With r2SCAN, we obtain for MoCoGe in Pnma a D_calc of 9.49 g/cc, a signed distance to the hull of all other phases (positive above) of 50 meV per atom, a cohesive energy of 4.81 eV per atom and a Fermi-level density of states of 0.47 per eV per atom.
Calculations on MnGe(BO3)2 in R-3 with r2SCAN+U yield a D_calc of 4.42 g/cc and a signed distance to the hull of all other phases (positive above) of -1 meV per atom.
Calculations on TiNb12Sn3 in Pmmm with r2SCAN yield a D_calc of 8.54 g/cc, a signed distance to the hull of all other phases (positive above) of -5 meV per atom, a cohesive energy of 5.92 eV per atom and a Fermi-level density of states of 1.10 per eV per atom.
Calculations on CaGa4O7 in C2/c with r2SCAN+rVV10 yield a D_calc of 4.45 g/cc, a signed distance to the hull of all other phases (positive above) of 27 meV per atom and a cohesive energy of 5.20 eV per atom.
Calculations on Zr2Ni2Ag in P4/mbm with r2SCAN yield a D_calc of 8.22 g/cc, a signed distance to the hull of all other phases (positive above) of 7 meV per atom, a cohesive energy of 5.07 eV per atom and a Fermi-level density of states of 0.69 per eV per atom.
With r2SCAN, we obtain for EuRh2B2N in I4/mmm a D_calc of 8.85 g/cc, a signed distance to the hull of all other phases (positive above) of -12 meV per atom, a cohesive energy of 5.98 eV per atom and a Fermi-level density of states of 0.57 per eV per atom.
Calculations on Cs2Sr3Cl8 in C2/m with r2SCAN+rVV10 yield a D_calc of 2.67 g/cc, a signed distance to the hull of all other phases (positive above) of 80 meV per atom and a cohesive energy of 4.07 eV per atom.
Calculations on CaMg28FeCr2O32 in Fmmm with HSE06 yield a D_calc of 3.78 g/cc and a signed distance to the hull of all other phases (positive above) of 59 meV per atom.
Calculations on Cd2OS in Pna21 with r2SCAN+rVV10 yield a D_calc of 5.67 g/cc, a signed distance to the hull of all other phases (positive above) of 69 meV per atom and a cohesive energy of 3.13 eV per atom.
Calculations on Ti2O3 in C2/c with r2SCAN+U yield a D_calc of 4.40 g/cc. In experiments on Ti2O3 (R-3c), the density is 4.486 g/cm³ (298 K).
Calculations on Sc2AlHf2N3 in P63/mmc with r2SCAN yield a D_calc of 7.93 g/cc, a signed distance to the hull of all other phases (positive above) of 71 meV per atom, a cohesive energy of 6.51 eV per atom and a Fermi-level density of states of 0.42 per eV per atom.
Calculations on olivine Mn2GeO4 with r2SCAN+U yield a D_calc of 4.78 g/cc and a signed distance to the hull of all other phases (positive above) of -23 meV per atom. Measurements on Mn2GeO4 (Pnma) find a density of 4.79 g/cm³ (α, olivine type, X-ray density).
Calculations on SrLa8Hf15Ir16 in P-4m2 with PBEsol yield a D_calc of 13.03 g/cc, a signed distance to the hull of all other phases (positive above) of 54 meV per atom and a Fermi-level density of states of 0.81 per eV per atom.
Calculations on Ba3Nb4O12 in Im-3m with r2SCAN+rVV10 yield a D_calc of 6.13 g/cc, a signed distance to the hull of all other phases (positive above) of 13 meV per atom, a cohesive energy of 6.75 eV per atom and a Fermi-level density of states of 0.19 per eV per atom.
Calculations on Zn2Sn2AsP3 in C2 with r2SCAN+rVV10 yield a D_calc of 4.84 g/cc, a signed distance to the hull of all other phases (positive above) of 2 meV per atom and a cohesive energy of 3.25 eV per atom.
Calculations on In12(PClF5)(PF6)11 in Cm with r2SCAN yield a D_calc of 3.56 g/cc, a signed distance to the hull of all other phases (positive above) of 40 meV per atom and a cohesive energy of 3.99 eV per atom.
With r2SCAN, we obtain for Pr3Ni6Si2 in Im-3m a D_calc of 7.72 g/cc, a signed distance to the hull of all other phases (positive above) of 55 meV per atom and a Fermi-level density of states of 0.42 per eV per atom.
Calculations on Pd3Tl in Pm-3m with r2SCAN yield a D_calc of 13.12 g/cc, a signed distance to the hull of all other phases (positive above) of 35 meV per atom, a cohesive energy of 3.81 eV per atom and a Fermi-level density of states of 0.86 per eV per atom.
Calculations on NaBeAs in P63/mmc with r2SCAN yield a D_calc of 3.18 g/cc, a signed distance to the hull of all other phases (positive above) of -113 meV per atom and a cohesive energy of 3.12 eV per atom. In experiments on it, the density is 3.16 g/cm³ (Ni2In type, directly measured density).
With r2SCAN, we obtain for SrCaGe in Pnma a D_calc of 3.64 g/cc, a signed distance to the hull of all other phases (positive above) of -32 meV per atom and a cohesive energy of 3.32 eV per atom.
Calculations on TbY2Pd in Pnma with r2SCAN yield a D_calc of 6.53 g/cc, a signed distance to the hull of all other phases (positive above) of 2 meV per atom and a Fermi-level density of states of 0.92 per eV per atom.
Calculations on Ca15Cu16FeO32 in I4/mmm with r2SCAN+U yield a D_calc of 4.90 g/cc and a signed distance to the hull of all other phases (positive above) of 43 meV per atom.
With PBEsol, we obtain for CaYNi2Ge2 in P-3m1 a D_calc of 5.97 g/cc and a Fermi-level density of states of 0.68 per eV per atom.
With r2SCAN+rVV10, we obtain for InAlO3 in P63/mmc a D_calc of 5.84 g/cc, a signed distance to the hull of all other phases (positive above) of 33 meV per atom and a cohesive energy of 5.58 eV per atom.
Calculations on InTaS2 in P-6m2 with r2SCAN+rVV10 yield a D_calc of 7.29 g/cc, a signed distance to the hull of all other phases (positive above) of -42 meV per atom, a cohesive energy of 5.31 eV per atom and a Fermi-level density of states of 0.33 per eV per atom.
With r2SCAN+rVV10, we obtain for Ba9Ge4O in I4/m a D_calc of 5.15 g/cc, a signed distance to the hull of all other phases (positive above) of 30 meV per atom and a cohesive energy of 3.75 eV per atom.
With r2SCAN, we obtain for famatinite-type Cu3SbSe4 a D_calc of 5.75 g/cc, a signed distance to the hull of all other phases (positive above) of -7 meV per atom and a Fermi-level density of states of 0.25 per eV per atom. Experiment gives Cu3SbSe4 (I-42m) a density of 6 g/cm³ (298 K, pycnometric).
With r2SCAN, we obtain for Mo3B2 in P4/mbm a D_calc of 9.05 g/cc, a signed distance to the hull of all other phases (positive above) of 21 meV per atom, a cohesive energy of 6.25 eV per atom and a Fermi-level density of states of 0.47 per eV per atom. Experiment gives it a density of 9 g/cm³ (tetragonal).
Calculations on MoSi2-type Hf2Cu with r2SCAN yield a D_calc of 12.56 g/cc, a signed distance to the hull of all other phases (positive above) of -41 meV per atom, a cohesive energy of 5.69 eV per atom and a Fermi-level density of states of 0.47 per eV per atom.
With r2SCAN, we obtain for GeNb2O6 in Pnma a D_calc of 4.77 g/cc, a signed distance to the hull of all other phases (positive above) of 88 meV per atom and a cohesive energy of 6.22 eV per atom.
With r2SCAN+rVV10, we obtain for bromellite (BeO) a D_calc of 3.04 g/cc, a signed distance to the hull of all other phases (positive above) of -2988 meV per atom and a cohesive energy of 6.39 eV per atom. In experiments on BeO (P63mc), the density is 3 g/cm³ (alpha, hexagonal) and the cohesive energy is 6.12 eV per atom (heats of formation).
Calculations on U2NiC2 in I4/mmm with r2SCAN yield a D_calc of 12.73 g/cc, a signed distance to the hull of all other phases (positive above) of -11 meV per atom, a cohesive energy of 6.45 eV per atom and a Fermi-level density of states of 0.48 per eV per atom.